Simulation summary

Crystal, Case, Theory, Remark, 0 K thermochemical threshold energy [eV]
the gas-phase ion-pair formation e⁻ + Ni(EtCp)H → Ni(EtCp)⁺ + H⁻ + e⁻, -, PBE0-D3(BJ)//ωB97X-D3(BJ), not checked against measurements; a ground state's spin is unsure, 8.80
electron-attachment-induced NH₃ loss from gas-phase SiCl₂(NH₃) giving SiCl₂⁻, -, CCSD(T)//ωB97X-D3(BJ), not checked against measurements, -0.33
the gas-phase dissociative electron attachment e⁻ + B(vinyl)Cl2 → BCl2⁻ + C2H3, -, ωB97M-V//ωB97X-D3(BJ), not checked against measurements, 3.63
the gas-phase ion-pair formation e⁻ + Si(nPr)Cl3 → SiCl3⁻ + nPr⁺ (rearranged) + e⁻, -, r²SCAN-D4//ωB97X-D3(BJ), not checked against measurements, 8.09
"gas-phase dissociative ionization e⁻ + 1,4-C6H4F2 → C6H4F⁺ (SMILES Fc1cc[c]cc1) + F + 2 e⁻", "parent molecule: 1,4-difluorobenzene", PBE0-D3(BJ)//ωB97X-D3(BJ), -, 13.95
OAc⁻ + Ga(OAc)₂ fragmentation channel in DEA to gaseous Ga(OAc)₃, -, B2GP-PLYP-D3(BJ)//ωB97X-D3(BJ), not checked against measurements, 1.48
gas-phase dissociative ionization e⁻ + SiCl3(NEt2) → SiCl2(NEt2) + Cl⁺ + 2 e⁻, -, B2GP-PLYP-D3(BJ)//ωB97X-D3(BJ), not checked against measurements, 17.56
gas-phase dissociative electron attachment e⁻ + MoF5(NHMe) → MoF5 + NHMe⁻, -, B2GP-PLYP-D3(BJ)//ωB97X-D3(BJ), not checked against measurements, 2.06
electron-induced heterolysis TaF₃(NH₂) → TaF₃⁺ + NH₂⁻ in the gas phase, -, PBE0-D3(BJ)//ωB97X-D3(BJ), not checked against measurements, 11.35
the gas-phase dissociative electron attachment e⁻ + ZrCl3(OCH2CF3) → ZrCl3 + OCH2CF3⁻, -, PBE0-D3(BJ)//ωB97X-D3(BJ), not checked against measurements, 2.50
gas-phase dissociative electron attachment e⁻ + Ti(NMe2)(OH) → Ti(NMe2) + OH⁻, -, CCSD(T)//ωB97X-D3(BJ), not checked against measurements; a ground state's spin is unsure, 3.67
gas-phase electron-impact dissociative ionization e + Ga(O₂CH)₃ → Ga(O₂CH)₂⁺ + O₂CH + 2e, -, r²SCAN-D4//ωB97X-D3(BJ), not checked against measurements, 11.53
the gas-phase dissociative electron attachment e⁻ + Rh(CO)(NH3) → Rh(NH3)⁻ + CO, -, CCSD(T)//ωB97X-D3(BJ), not checked against measurements, 2.38
gas-phase dissociative electron attachment e⁻ + SiMe3(OH) → SiMe2(OH) + CH3⁻, -, ωB97M-V//ωB97X-D3(BJ), not checked against measurements, 4.00
gas-phase dissociative electron attachment e⁻ + ScH(vinyl)2 → Sc(vinyl)2 + H⁻, -, PBE0-D3(BJ)//ωB97X-D3(BJ), not checked against measurements, 2.46
gas-phase electron-impact dissociative ionization e + Al(OH)₃ → Al(OH)₂⁺ + OH + 2e, -, B2GP-PLYP-D3(BJ)//ωB97X-D3(BJ), not checked against measurements; a structure keeps a stray imaginary mode, 12.72